DFT results

[r2SCAN] Ag4OF2 (space group C2/m), (100) surface, ending in half a plane of F over 2 Ag: surface energy = 0.58 J m⁻²
[r2SCAN+U] cryolite-type Na3VF6(10-1) slab, F termination above F: surface energy = 0.55 J m⁻²